Calculated properties

Compound; Case; Functional; Remark; Result
bare Mo(110); "reaction MoO2Cl2 → MoO2Cl* + Cl* at a full inhibitor layer of iodoethane (bound by EtI → C2H5* + I*; 2.6 per nm²), less one molecule per cell,, 1.54 nm² cell"; optB88-vdW//r2SCAN+rVV10; "not checked against measurements; the inhibitors move aside, over an unknown barrier"; ΔE_rxn (separated reactants → adsorbed products) -4.52 eV
clean Ru(0001) surface; "reaction [C2H5S2]* + Ru(tmm)(CO)3 → [C2H5S2]Ru(tmm)(CO)2* + CO (Ru(tmm)(CO)3 = tricarbonyl(trimethylenemethane)ruthenium) at a full inhibitor layer of 1,2-ethanedithiol (bound by ethanedithiol → C2H5S2* + ½ H2; 3.2 per nm²), 1.57 nm² cell"; r2SCAN+rVV10; not checked against measurements; overall reaction energy, separated reactants to separated products 0.70 eV
amorphous MoO3 surface bearing 4.1 OH groups per square nanometer, a model of the native oxide on Mo metal; "reaction O-H* + Ru(EtCp)2 → O-Ru(EtCp)* + EtCpH (Ru(EtCp)2 = bis(ethylcyclopentadienyl)ruthenium) at a full inhibitor layer of pyridine (bound by pyridine → C5H4N* + H*; 2.0 per nm²), 1.46 nm² cell"; rev-vdW-DF2//r2SCAN+rVV10; "not checked against measurements; a structure isn't fully relaxed; its electronic state is in doubt; one patch of a glass that a learned potential made"; overall reaction energy, separated reactants to separated products 1.31 eV
clean TiN(100); reaction Co(CO)3(NO) → Co(CO)2(NO)* + CO*, 1.16 nm² cell; RPBE//r2SCAN+rVV10; "not checked against measurements; a structure isn't fully relaxed"; adsorbed-product state energy with respect to the isolated reactants (with annealing of the surface) -0.43 eV
amorphous SiO2 with 4.1 OH/nm²; "reaction [C7H5O2]* + MoO2Cl2 → Cl* + [C7H5O2]MoO2Cl at a full inhibitor layer of benzoic acid (bound by PhCOOH + OH* → C7H5O2* + H2O; 3.4 per nm²), 1.45 nm² cell"; rev-vdW-DF2//r2SCAN+rVV10; "not checked against measurements; one patch of a glass that a learned potential made; the slab has a lower form"; overall reaction energy, separated reactants to separated products 0.61 eV
amorphous HfO2 with 6.7 OH/nm²; "reaction O-[C3H9Si]* + HfCp(OMe)3 → O-Hf(C5H5)(OMe)2* + [C3H9Si]OMe (HfCp(OMe)3 = (cyclopentadienyl)trimethoxohafnium) at a full inhibitor layer of (dimethylamino)trimethylsilane (bound by SiMe3(NMe2) + H* → SiC3H9* + C2H7N; 2.5 per nm²), less one molecule per cell,, 1.19 nm² cell"; optB88-vdW//r2SCAN+rVV10; "not checked against measurements; one patch of a glass that a learned potential made"; "ΔE_rxn (separated reactants → adsorbed products) -1.30 eV; overall reaction energy, separated reactants to separated products -1.09 eV"
Si(100)-(2×1), with one H on each dimer atom, carrying the product of Si-H* + Ru(C6H6)(chd) → Si-Ru(C6H6)(chd·H)*; reaction Ru(C6H6)(chd·H)* + H2 → RuH(C6H6)* + chd·H2, 1.18 nm² cell; ωB97M-V//r2SCAN+rVV10; not checked against measurements; overall reaction energy, separated reactants to separated products -0.45 eV
clean Cu(111) surface; "reaction Ru(EtCp)2 → C14H17Ru* + H* (by C-H scission; Ru(EtCp)2 = bis(ethylcyclopentadienyl)ruthenium) at a full inhibitor layer of butylsilane (bound by SiH3(nBu) → SiC4H11* + ½ H2; 6.1 per nm²), less one molecule per cell,, 1.48 nm² cell"; r2SCAN+rVV10; "not checked against measurements; a product has no bond to the surface, and might desorb"; ΔE_rxn (separated reactants → adsorbed products) 1.08 eV
clean W(110) surface; "reaction C2H5S* + H2 → C2H6S + H* at a full inhibitor layer of diethyl sulfide (bound by Et2S → C2H5S* + C2H5*; 2.7 per nm²), 1.48 nm² cell"; r2SCAN+rVV10; "this method missed its lab check on layers' densities and losses; the reference surface relaxed to a lower form"; overall reaction energy, separated reactants to separated products 1.75 eV
β-Si3N4(0001) with 6.0 OH and 6.0 NH per nm², carrying the product of O-H* + Mo(PhEt)2 → O-Mo(PhEt)(PhEt·H)*; reaction Mo(PhEt)(PhEt·H)* + H2 → Mo(PhEt·H)(H2)* + PhEt (with the co-reactant's H-H bond parted), 1.50 nm² cell; r2SCAN+rVV10; "not checked against measurements; the reference surface relaxed to a lower form; the slab has a lower form; the surface rearranged as it relaxed"; overall reaction energy, separated reactants to separated products 0.40 eV
amorphous Al2O3 with 7.2 OH/nm²; "reaction O-H* + MoO2Cl2 → O-MoO2Cl* + HCl at a full inhibitor layer of pinacolborane (bound by HBpin + H* → BC6H12O2* + H2; 2.7 per nm²), 1.11 nm² cell"; HSE06-D3(BJ)//r2SCAN+rVV10; "not checked against measurements; one patch of a glass that a learned potential made; the slab has a lower form"; "ΔE_rxn (separated reactants → adsorbed products) -0.04 eV; overall reaction energy, separated reactants to separated products 0.00 eV"
distorted cubic TaN(100), bare; reaction Ru(EtCp)2 → Ru(EtCp)* + EtCp* (Ru(EtCp)2 = bis(ethylcyclopentadienyl)ruthenium), 1.54 nm² cell; rev-vdW-DF2//r2SCAN+rVV10; "not checked against measurements; a structure isn't fully relaxed; its electronic state is in doubt; the ideal slab's distortion is peculiar to this cell"; adsorbed-product state energy with respect to the isolated reactants (with annealing of the surface) -1.94 eV
amorphous Ta2O5 with 4.7 OH per nm², carrying the product of Ru(PhEt)(Et-chd) → RuC8H12* + C8H10* (and then C8H10 leaves to the gas); reaction Ru(Et-chd)* + H2 → RuH(Et-chd·H)*, 1.27 nm² cell; optB88-vdW//r2SCAN+rVV10; "not checked against measurements; one patch of a glass that a learned potential made; the path runs on past a lower product; the precursor's own reaction is doubtful; the slab has a lower form"; ΔE_rxn (separated reactants → adsorbed products) 0.60 eV